{"compound": "Cs2ZrI6", "space_group": "Fm-3m", "system": "ε_biax = -1.6% in the (001) plane", "method": "PBEsol", "mean electronic relative permittivity": 4.928, "long-wavelength refractive index (mean over directions)": 2.220}
{"compound": "ordered NbS1.5Se0.5", "space_group": "P3m1", "method": "PBE+D3(BJ)", "volume [Å³ per atom]": 19.3}
{"compound": "TlSe", "space_group": "P63/mmc", "system": "ε_biax = +1% in the (0001) plane", "method": "rSCAN", "remark": "doubtful", "energy relative to the unstrained cell [meV/atom]": 1.032}
{"compound": "wurtzite AlAs", "space_group": "P63mc", "method": "RPBE+D3", "elastic constant C33 [GPa]": 153.9, "elastic constant C44 [GPa]": 31.80}
{"compound": "Pt4GeSi", "space_group": "P-6m2", "method": "LDA", "calculated band gap [eV]": 0.00}
{"compound": "HfTi3O8", "space_group": "C222", "system": "-1.5% biaxial strain in the (100) plane", "method": "CHGNet 0.3.0 (machine-learned potential)", "energy relative to the unstrained cell [meV/atom]": 3.032, "mean in-plane stress, positive in tension [GPa]": -2.620}
{"compound": "NaAgCl2", "space_group": "P-3m1", "system": "ε_biax = -1.5% in the (0001) plane", "method": "PBEsol", "remark": "doubtful", "hole mass (harmonic mean over directions) [m_e]": 1.313}
{"compound": "ordered Cd0.75Mg0.25S0.5Se0.5", "space_group": "P3m1", "method": "PBEsol+U", "volume [Å³ per atom]": 26.0}
{"compound": "AlBAsSb", "space_group": "Pmm2", "method": "r2SCAN", "density of states within about 0.2 eV of the Fermi level [states/eV per atom]": 0.035}
{"compound": "ZrSeTe", "space_group": "P-6m2", "system": "+1% [11-20] uniaxial strain", "method": "PBE+D3(BJ)", "volume [Å³ per atom]": 26.7}
{"compound": "HfNb2C3", "space_group": "C2/m", "method": "LDA", "density of states within about 0.4 eV of the Fermi level [states/eV per atom]": 0.321}
{"compound": "WSnS4", "system": "sheet", "method": "r2SCAN", "remark": "doubtful", "density of states within about 0.2 eV of the Fermi level [states/eV per atom]": 0.255}
{"compound": "SnO2", "space_group": "P42/mnm", "system": "at the lattice parameters of RuO2", "method": "PBE", "mean distance to the nearest neighbour [Å]": 1.950, "mean distance from the Sn site to its 6 nearest neighbours [Å]": 1.983}
{"compound": "WSi", "space_group": "Cmmm", "method": "PBE", "volume [Å³ per atom]": 14.6}
{"compound": "ordered CdS0.5Se0.5", "space_group": "R3m", "system": "ε_biax = +3% in the (0001) plane", "method": "PBEsol", "strain normal to the (0001) plane [%]": -2.618}
{"compound": "Ba2RuTaO6", "space_group": "Fm-3m", "method": "revPBE", "magnetic moment [μB per atom]": 0.10}
{"compound": "W3Mo2", "space_group": "Fmmm", "method": "PBE", "density of states within about 0.2 eV of the Fermi level [states/eV per atom]": 0.510}
{"compound": "ordered ZnS0.25Se0.75", "space_group": "P4/mmm", "method": "LDA", "remark": "doubtful", "density of states within about 0.2 eV of the Fermi level [states/eV per atom]": 0.273}
{"compound": "ordered Ga0.2Sc0.8N", "space_group": "I4/m", "method": "WC", "remark": "doubtful", "electron effective mass [electron masses]": 0.34}
{"compound": "ordered BaZr0.5Ti0.5O3", "space_group": "Pmm2", "method": "PET-MAD-S 1.6 (machine-learned potential)", "volume [Å³ per atom]": 14.0}
{"compound": "Sr2RuNbO6", "space_group": "I4/m", "system": "ε_biax = +1.5% in the (001) plane", "method": "PBE", "strain normal to the (001) plane [%]": -0.952}
{"compound": "InScO3", "space_group": "R3c", "method": "SCAN", "calculated band gap [eV]": 3.16}
{"compound": "ordered Ta1.5Nb1.5Sn", "space_group": "R32", "method": "MACE-MPA-0 (machine-learned potential)", "bulk modulus [GPa]": 155}
{"compound": "ordered Ge0.2Si0.8C", "space_group": "I-4m2", "method": "LDA", "volume [Å³ per atom]": 10.5}